First-principles data

With DD-PBE0 on HSE06 geometries, we obtain for molybdenum in an interstitial position in alpha-alumina (charge +1, spin 1/2, about Ci symmetry, nucleus: Al with 6 O at 1.84 to 1.98 Å, 3.69 Å from the atom with the most spin, mean of 2 alike) (remark: the sign means little, as η is near 1) a quadrupole coupling eQVzz/h of ²⁷Al of 2.90 MHz.
Calculations on C on N's site next to Zn on Al's site in wurtzite AlN in P63mc (charge -1, spin 1/2, about C3v symmetry, nucleus: Al with 3 N at 1.89 to 1.92 Å and 1 C at 1.91 Å, 1.91 Å from the atom with the most spin, mean of 3 alike) with r²SCAN on HSE06 geometries yield a quadrupole coupling eQVzz/h of ²⁷Al of -7.96 MHz and a net spin on the atom (in its Voronoi cell) of 0.007 electrons.